First-principles data

At the r²SCAN level, SnPd6SbTe (space group I4mm, #107) shows a calculated band gap with SOC of 0.00 eV. At the r²SCAN level, Sc2CuSeS3 (space group R-3m, #166) shows an Im ε_inter at ħω = 3 eV of 9.0 and an Im ε_inter at ħω = 5 eV of 6.2. According to r2SCAN+rVV10, SnMnNa2Se4 (space group I-4, #82) has an atomic volume of 28.1 Å3/atom. At the r2SCAN+rVV10 level, Bi2KCl8 (space group Cmmm, #65) shows a Bi NQCC (absolute value) of 64.1 MHz and a frequency of the uppermost Bi NQR line of 10.7 MHz.